First-principles data

Hf₂SSe₃ (#164) by PET-OMat-S+D3(BJ) (machine-learned potential) => c44 15.13 GPa, Hill-averaged Poisson ratio 0.207
TiTl₂F₆ (#164) by PBE => c44 4.45 GPa, Hill-averaged Poisson ratio 0.380, polycrystalline longitudinal elastic wave velocity v_l 2.318 km/s, polycrystalline shear wave velocity 1.020 km/s, Debye temperature Θ_D from the average sound velocity 132.4 K